* baddeleyite (ZrO<sub>2</sub>), point defect Sc<sub>Zr</sub>, charge 0, spin 1/2, about C1 symmetry, nucleus: Zr with 7 O at 2.05 to 2.26 Å, 2.26 Å from the atom with the most spin: HSE06 (remark: a lower, rearranged state exists; the isotropic part is numerically unsure by about 3 MHz; the isotropic part lacks core polarization) A(⁹¹Zr) principal value (smallest in magnitude) 7.58 MHz, zirconium-91 principal hyperfine coupling (intermediate in magnitude) 8.27 MHz, largest-magnitude principal value of the ⁹¹Zr hyperfine tensor 9.48 MHz